Mg2CdAg3Cu2 [C222] by vdW-DF -> density of states within about 0.4 eV of the Fermi level 0.284 states/eV per atom
orthorhombic PbCaO₃ (100) surface, 11.8-Å-thick slab by DFT-LDA -> ionization energy 6.33 eV